Simulation summary

According to HSE06 + spin-orbit coupling, conduction electrons in La2Ti2O7 pyrochlore has a Seebeck coefficient at 600 K (doping 1e+18 per cm³) of -697 μV/K, a Seebeck coefficient at 600 K (doping 1e+19 per cm³) of -499 μV/K, a Seebeck coefficient at 600 K (doping 1e+20 per cm³) of -309 μV/K and a Seebeck coefficient at 600 K (doping 1e+21 per cm³) of -162 μV/K. According to r2SCAN + spin-orbit coupling, holes in PrAsO4 (space group I41/a) (remark: The holes are so heavy that they may hop rather than move in bands, which the calculation assumes) has a Seebeck coefficient at 600 K (doping 1e+18 per cm³) of 862 μV/K, a Seebeck coefficient at 600 K (doping 1e+19 per cm³) of 664 μV/K, a Seebeck coefficient at 600 K (doping 1e+20 per cm³) of 465 μV/K and a Seebeck coefficient at 600 K (doping 1e+21 per cm³) of 269 μV/K. According to HSE06 + spin-orbit coupling, conduction electrons in WMo2S6 (space group No. 156) has a Seebeck coefficient at 600 K (doping 1e+18 per cm³) of -659 μV/K, a Seebeck coefficient at 600 K (doping 1e+19 per cm³) of -462 μV/K, a Seebeck coefficient at 600 K (doping 1e+20 per cm³) of -269 μV/K and a Seebeck coefficient at 600 K (doping 1e+21 per cm³) of -112 μV/K. At the HSE06 + spin-orbit coupling level, holes in the valence band of HfTi2Ni2Pd2As4 (space group No. 6) shows a Seebeck coefficient at 600 K (doping 1e+18 per cm³) of -9 μV/K, a Seebeck coefficient at 600 K (doping 1e+19 per cm³) of -8 μV/K, a Seebeck coefficient at 600 K (doping 1e+20 per cm³) of 5 μV/K and a Seebeck coefficient at 600 K (doping 1e+21 per cm³) of 56 μV/K. According to r2SCAN + spin-orbit coupling, conduction electrons in Mg2CdSe3 (space group No. 9) has a Seebeck coefficient at 600 K (doping 1e+18 per cm³) of -377 μV/K, a Seebeck coefficient at 600 K (doping 1e+19 per cm³) of -190 μV/K and a Seebeck coefficient at 600 K (doping 1e+20 per cm³) of -60 μV/K. At the HSE06 + spin-orbit coupling level, conduction electrons in Ba3SrCa2W2O12 (space group No. 1) shows a Seebeck coefficient at 600 K (doping 1e+18 per cm³) of -691 μV/K, a Seebeck coefficient at 600 K (doping 1e+19 per cm³) of -493 μV/K, a Seebeck coefficient at 600 K (doping 1e+20 per cm³) of -298 μV/K and a Seebeck coefficient at 600 K (doping 1e+21 per cm³) of -116 μV/K. At the r2SCAN + spin-orbit coupling level, conduction electrons in Y3In3ZrSe8 (space group No. 166) (remark: The undoped crystal's own electrons and holes change the coefficient by 10 μV/K or more up to 10¹⁸ per cm³ at 300 K, up to 10¹⁹ at 600 K and up to 10²⁰ at 900 K, and the second set's often at heavier doping and lower temperature too. Those values, of which some even have their sign reversed, hang on the gap, and on giving electrons and holes the same relaxation time. r2SCAN usually makes a gap too narrow. HSE06 gives these bands a gap of 0.48 eV) shows a Seebeck coefficient at 600 K (doping 1e+18 per cm³) of 92 μV/K, a Seebeck coefficient at 600 K (doping 1e+19 per cm³) of -149 μV/K, a Seebeck coefficient at 600 K (doping 1e+20 per cm³) of -198 μV/K and a Seebeck coefficient at 600 K (doping 1e+21 per cm³) of -80 μV/K. According to HSE06 + spin-orbit coupling, holes in the valence band of Ba3P2S8 (space group No. 164) has a Seebeck coefficient at 600 K (doping 1e+18 per cm³) of 600 μV/K, a Seebeck coefficient at 600 K (doping 1e+19 per cm³) of 402 μV/K, a Seebeck coefficient at 600 K (doping 1e+20 per cm³) of 212 μV/K and a Seebeck coefficient at 600 K (doping 1e+21 per cm³) of 103 μV/K. At the r2SCAN + spin-orbit coupling level, holes in the valence band of LaTa3O9 (space group No. 62) shows a Seebeck coefficient at 600 K (doping 1e+18 per cm³) of 716 μV/K, a Seebeck coefficient at 600 K (doping 1e+19 per cm³) of 518 μV/K, a Seebeck coefficient at 600 K (doping 1e+20 per cm³) of 324 μV/K and a Seebeck coefficient at 600 K (doping 1e+21 per cm³) of 148 μV/K. According to HSE06 + spin-orbit coupling, holes in the valence band of AgCu2VSe4 (space group No. 111) has a Seebeck coefficient at 600 K (doping 1e+18 per cm³) of 645 μV/K, a Seebeck coefficient at 600 K (doping 1e+19 per cm³) of 448 μV/K, a Seebeck coefficient at 600 K (doping 1e+20 per cm³) of 258 μV/K and a Seebeck coefficient at 600 K (doping 1e+21 per cm³) of 95 μV/K. At the HSE06 + spin-orbit coupling level, conduction electrons in AgCuTiTe3 (space group No. 12) shows a Seebeck coefficient at 600 K (doping 1e+18 per cm³) of -41 μV/K, a Seebeck coefficient at 600 K (doping 1e+19 per cm³) of -385 μV/K, a Seebeck coefficient at 600 K (doping 1e+20 per cm³) of -234 μV/K and a Seebeck coefficient at 600 K (doping 1e+21 per cm³) of -48 μV/K. At the r2SCAN + spin-orbit coupling level, electrons in BaAl2Si2 (space group I4/mmm) (remark: The undoped crystal's own electrons and holes change the coefficient by 10 μV/K or more up to 10²¹ per cm³ at 300 K, up to 10²¹ at 600 K and up to 10²¹ at 900 K, and the second set's often at heavier doping and lower temperature too. Those values, of which some even have their sign reversed, hang on the overlap, and on giving electrons and holes the same relaxation time. r2SCAN can close a real gap. HSE06 gives these bands no gap) shows a Seebeck coefficient at 600 K (doping 1e+18 per cm³) of 2 μV/K, a Seebeck coefficient at 600 K (doping 1e+19 per cm³) of 2 μV/K, a Seebeck coefficient at 600 K (doping 1e+20 per cm³) of 2 μV/K and a Seebeck coefficient at 600 K (doping 1e+21 per cm³) of 0 μV/K.